bare CoSi2(111), ending in a Si-Co-Si trilayer versus amorphous SiO2 with 4.1 OH per nm², initial uptake of tricarbonyl(trimethylenemethane)ruthenium with no inhibitor, precursor gas at 10 Pa / transition-state theory on rev-vdW-DF2//r2SCAN+rVV10 (no better than guessing on published processes) (remark: this method missed its lab check on sticking probabilities; first steps on ideal surfaces, not a film's selectivity; one patch of a glass that a learned potential made; the limits are for a further step that takes 1 s or no time; the reference surface relaxed to a lower form; the slab has a lower form; this approach missed its lab check on selectivity; uptake on CoSi2(111) may be too high) / lower bound on log₁₀(r_CoSi2(111)/r_SiO2) at 250 °C: 7.9 / lower bound on log₁₀(r_CoSi2(111)/r_SiO2) at 350 °C: 7.0 / log10(r_CoSi2(111)/r_SiO2) upper bound (250 °C): 10.3 / log10(r_CoSi2(111)/r_SiO2) upper bound (350 °C): 11.0